PBEsol on HSE06 geometries predicts that Ta on Hf's site next to a vacancy of O in HfZrO4 [Pc] (polar orthorhombic phase, Hf and Zr in alternate (001) planes, charge -2, spin 1/2, on the O site with 1 Hf and 2 Zr at a mean 2.11 Å, about C1 symmetry, nucleus: Zr with 6 O at 2.16 to 2.46 Å and 1 Ta at 2.83 Å, 2.83 Å from the atom with the most spin) (remark: hardly checked against measurements for such a metal; the isotropic part lacks core polarization) has a Zr-91 spin-dipolar hyperfine constant A$_{dip}$ (A∥ = A$_{iso}$ + 2A_dip) of 4.92 MHz. r2SCAN on HSE06 geometries gives Ta replacing Zr paired with Sc replacing Zr in m-ZrO$_2$ (charge -1, spin 1/2, about C1 symmetry, nucleus: Zr with 7 O at 2.05 to 2.28 Å, 3.45 Å from the atom with the most spin) (remark: hardly checked against measurements for such a metal; the isotropic part lacks core polarization; in a test radical the isotropic part was over 25% off the all-electron value) a Zr-91 spin-dipolar hyperfine constant A$_{dip}$ (A∥ = A$_{iso}$ + 2A_dip) of 0.55 MHz.